Simulation summary

With r²SCAN, we obtain for magnesium selenide (MgSe) (P4/nmm) a calculated minimum direct band gap of 2.81 eV. When MgSe (zincblende, F-43m) is measured, the band gap is 4.0 eV. Calculations on Ti2ON2 (C2/c) with HSE06 yield a calculated minimum direct band gap of 2.17 eV. Calculations on Ba2NiThO6 (Fm-3m) with HSE06 yield a calculated minimum direct band gap of 2.82 eV. Calculations on SrMn7O8 (P21) with r2SCAN+U yield a calculated minimum direct band gap of 1.28 eV.